Calculated properties

According to HSE06 on r2SCAN geometries, Ga-site-doped GaN (P63mc, [Y]/([Y]+[Ga]) = 2.78%, N_Y = 1.2×10²¹ cm⁻³) (periodically repeated neutral dopants, lattice constants fixed at the undoped r2SCAN values, no SOC) (remark: not checked against measurements) has a mean energy of the Y d level in the conduction band (above the valence band edge) of 6.18 eV, a bottom of the Y d level in the conduction band (above the valence band edge) of 6.07 eV, a top of the Y d level in the conduction band (above the valence band edge) of 6.31 eV, a filling of the Y d level in the conduction band of 0.0 % and a share on Y of the Y d level in the conduction band of 34 %.